| Formula | Symmetry | Method | Computed VBM–CBM gap [eV] |
|---|---|---|---|
| hexagonal CuTaSe2 | P63mc, no. 186 | HSE06 | 0.28 |
| trigonal Ba3Sc2WO9 | P-3m1, no. 164 | HSE06 | 3.97 |
| La3Bi5O8I8 | Cmm2 | DD-RSH-CAM with spin-orbit coupling | 3.13 |
| triclinic GdSb17As6TeS35 | P1, no. 1 | HSE06 | 1.91 |
| trigonal cadmium chloride hydroxide | P-3m1, no. 164 | G0W0 with spin-orbit coupling | 4.42 |
| Pb5O8 | C2/m | r2SCANh | 2.02 |
| tetragonal ordered Mg0.75Hg0.25Te | I-42m, no. 121 | G0W0 with spin-orbit coupling | 2.58 |
| rhombohedral Pd6Au3In | R-3m, no. 166 | r2SCAN | 0.00 |
| monoclinic Li2Ca6Mg3ZrS12 | C2, no. 5 | DD-RSH-CAM with spin-orbit coupling | 3.66 |
| tetragonal AgTh2V3O12 | I41/amd, no. 141 | HSE06 | 2.91 |
| rhombohedral PtZr4C2Cl3 | R-3m, no. 166 | r2SCAN | 0.00 |
| tetragonal ThFe2Ga2C | P4/mmm, no. 123 | r2SCAN | 0.00 |